{"formula": "polar orthorhombic (Pca21) ZrO2 with Sn on 6.25% of the cation sites", "case": "(001) film at +2% biaxial strain, one quasi-random Zr30Sn2O64 cell", "xc": "r2SCAN+rVV10", "density [g/cm³]": 5.939, "effective polar phonon frequency [cm-1]": 285}
{"formula": "calcium-doped monoclinic HfO2, S.G. P21/c, 3.12% cation-site doping, O-site vacancies 1.56% compensating and 3.12% uncompensated", "case": "stress-free, one quasi-random Hf31CaO61 cell", "xc": "r2SCAN+rVV10", "remark": "only r2SCAN+rVV10 found the lowest electronic state", "density [g/cm³]": 9.918}
{"formula": "intermetallic NiAl", "sg": "Pm-3m, No. 221", "case": "Ti randomly substituted for Al, 6.1 per 100 lattice sites, or 12% of the Al sites", "xc": "DFT-PBEsol", "density [g/cm³]": 6.16, "volume change from the perfect crystal with as many sites (uncertain by 0.5 points or more) [%]": 1.9}
{"formula": "HfN", "sg": "Fm-3m", "case": "randomly placed Ru atoms on Hf sites, 12.0 per 100 lattice sites, or 24% of the Hf sites", "xc": "DFT-PBEsol", "remark": "not fully relaxed", "density [g/cm³]": 13.0, "volume change from the perfect crystal with as many sites (uncertain by 0.5 points or more) [%]": -1.6}